Calculated properties

[OFR2] BaAgCuAs2 (space group I-4m2): N(E) within ~0.2 eV of EF = 0.382 states/eV per atom
[vdW-DF2] Ba2HFCl2 (space group P-4m2): K0 = 39 GPa
[hybrid DFT (HSE06)] ordered Sn0.25Ge0.125Si0.625 (space group Cmm2) (remark: doubtful: it includes the strain energy of another functional's geometry): ΔEf = 0.12 eV per atom
[DFT (r2SCAN)] BeZnHgTe3 (space group Cc): mean atomic volume = 28.3 Å³ per atom
[DFT (PBEsol)] AgBSeS (space group Cc): effective mass of electrons = 0.65 m0
[DFT (PBEsol)] NaGaSbH (space group P3m1): elastic tensor component C13 = 12.44 GPa, elastic tensor component C33 = 27.84 GPa, elastic tensor component C44 = 13.28 GPa, isotropic Poisson ratio (VRH) = 0.234, vL (polycrystal) = 3.524 km s⁻¹, transverse elastic wave velocity in the polycrystal = 2.077 km s⁻¹
[hybrid DFT (HSE06)] KAuO (space group I4/mmm): density ρ = 6.266 g/cm³, avg. NN distance rNN = 2.264 Å, cell parameter a = 9.820 Å, unit-cell parameter c = 5.541 Å, average Au-site bond length (2 nearest neighbors) = 2.026 Å
[DFT (r2SCAN)] CaMgZn2In (space group I-4m2), on the lattice of CaMgZn2Al (remark: without LO-TO splitting): maximum zone-center phonon frequency (no LO-TO splitting) = 262 cm-1
[DFT (PBEsol)] KLiSnS2 (space group C2/m): ΔEf = -0.97 eV per atom
[DFT (PBEsol)] Ti4NiCu (space group P4/mmm): (ρλ)_ab = 11.30 10⁻¹⁶ Ω m², product of resistivity and electron mean free path along the c direction = 29.39 10⁻¹⁶ Ω m², isotropic Poisson ratio (VRH) = 0.317, vL (polycrystal) = 6.133 km s⁻¹, transverse elastic wave velocity in the polycrystal = 3.178 km s⁻¹, Debye temperature derived from elastic moduli = 434.5 K
[DFT (PBEsol)] Mg2CdHgSe4 (space group Pm) (remark: doubtful): ε∞ (isotropic average) = 6.530, directionally averaged long-wavelength refractive index = 2.555
[DFT (r2SCAN)] ordered Ta2.5Nb0.5Rh (space group P-4m2): mean atomic volume = 17.0 Å³ per atom
[DFT-LDA] CSe2 (space group Cmce), at 1.5 GPa (remark: without LO-TO splitting): maximum zone-center phonon frequency (no LO-TO splitting) = 1287 cm-1
[hybrid DFT (HSE06)] RbNaAu2SeS (space group Amm2): Γ-point frequency of the computational cell's topmost phonon branch = 337.2 cm-1
[r2SCAN+D3(BJ)] HfZrSnSe6 (space group P312), -1% biaxial strain in the (0001) plane: calculated bandgap = 0.28 eV
[PET-OMAD-S (machine-learned potential)] CaAsN (space group P21/m): K0 = 63 GPa